Within r2SCAN meta-GGA, Nb$_{9}$FeRu$_{2}$ (C2/m) is found to have a bulk modulus B of 209 GPa.
dihafnium sulfide (P6$_{3}$/mmc) was studied in DFT (PBEsol), where its bulk modulus B equals 145 GPa.
Within PET-OMAD-S (machine-learned potential), NbTaAl6 (C2/m) is found to have a bulk modulus B of 119 GPa.
Within MACE-MPA-0 (machine-learned potential), Zn$_{3}$Ga$_{5}$ (R$\bar{3}$m) is found to have a bulk modulus B of 51 GPa.
Within DFT (PBEsol), TiMoCu (P4/nmm) is found to have a bulk modulus B of 189 GPa.
Ti$_{4}$PtAg (Cmmm) was studied in HSE06 hybrid DFT (remark: doubtful: it relaxed to a cell whose proportions differ from the given one's by over 8%), where its bulk modulus B equals 152 GPa.
Within SevenNet-l3i5 (machine-learned potential), CsAg2YCl6 (R-3) is found to have a bulk modulus B of 13 GPa.
Within HSE06 hybrid DFT, Cs2CaMgAs2 (P-4m2) is found to have a bulk modulus B of 21 GPa.
Within DFT (PBEsol), AlGa$_{3}$CO$_{4}$ (Cc) is found to have a bulk modulus B of 118 GPa.
Within DFT (PBEsol), InGaNAs (P3m1) is found to have a bulk modulus B of 88 GPa.
Within DFT (PBEsol), La$_{3}$O$_{4}$At (P4/mmm) is found to have a bulk modulus B of 58 GPa.
Zn$_{5}$S$_{2}$SeTe$_{2}$ (Cm) was studied in DFT (PBEsol), where its bulk modulus B equals 62 GPa.
Within DFT (PBEsol), PdZr$_{2}$ (I4/mcm) is found to have a bulk modulus B of 135 GPa.
InFeF6 (P-1) was studied in PBEsol0, where its bulk modulus B equals 17 GPa.
Cd$_{2}$Zn$_{4}$S$_{3}$Se$_{3}$ (P3m1) was studied in Stillinger-Weber (force field), where its bulk modulus B equals 72 GPa.
Ta5Fe (P4/mmm) was studied in EAM (force field), where its bulk modulus B equals 173 GPa.
Within SevenNet-0 (machine-learned potential), Hf$_{2}$SnN MAX phase is found to have a bulk modulus B of 141 GPa.
Within SevenNet-0 (machine-learned potential), Hf2Zr3N4 (P-3m1) (remark: doubtful: the cell is unstable against strain in DFT) is found to have a bulk modulus B of 182 GPa.
La$_{6}$Sb$_{2}$BiAs$_{3}$ (C2) was studied in PET-OMat-S (machine-learned potential), where its bulk modulus B equals 54 GPa.
Within DFT (PBEsol), Al$_{3}$CuNi$_{2}$ (Imma) is found to have a bulk modulus B of 135 GPa.
Within DFT (PBEsol), Mg6HfZr2In3 (C2/m) is found to have a bulk modulus B of 72 GPa.
Within PET-OMat-S (machine-learned potential), MoMn5 (C2/m) is found to have a bulk modulus B of 149 GPa.
Within DFT (PBEsol), Ti$_{2}$P$_{2}$TeSe (Imm2) is found to have a bulk modulus B of 117 GPa.
silver metaborate (C2/m) was studied in MACE-MPA-0 (machine-learned potential), where its bulk modulus B equals 54 GPa.
stannite-type copper cadmium tin selenide was studied in PET-OMAD-S (machine-learned potential), where its bulk modulus B equals 60 GPa.
Within HSE06 hybrid DFT, CaRhSiN (P4/nmm) is found to have a bulk modulus B of 130 GPa.
Within PET-OMAD-S (machine-learned potential), TaCuGa$_{2}$ (P4/mmm) is found to have a bulk modulus B of 139 GPa.
Within DFT (PBEsol), PdAu$_{3}$N (Pm$\bar{3}$m) is found to have a bulk modulus B of 166 GPa.
Mg3Cu6Al2Ga (C2/m) was studied in PET-OMAD-S (machine-learned potential), where its bulk modulus B equals 91 GPa.
La$_{2}$AgIn$_{3}$ (P3m1) was studied in HISS, where its bulk modulus B equals 60 GPa.
Within MACE-MPA-0 (machine-learned potential), K$_{2}$ZrRuO$_{6}$ (Fm$\bar{3}$m) is found to have a bulk modulus B of 142 GPa.
Al$_{3}$GaO$_{4}$ (P1) was studied in DFT (PBEsol), where its bulk modulus B equals 97 GPa.